Computed values

Q: What does B2GP-PLYP-D3(BJ)//ωB97X-D3(BJ) give for the removal of one fluorine atom from an isolated (CF3)2CO molecule to leave CF3C(O)CF2 (parent molecule: hexafluoroacetone) (remark: not checked against measurements)?
A: The bond dissociation energy at 0 K is 4.72 eV.

Task: estimate the r²SCAN-D4//ωB97X-D3(BJ) result for the gas-phase dissociation In(vinyl) → In + C2H3 (remark: not checked against measurements).
Answer: bond dissociation energy at 0 K 2.38 eV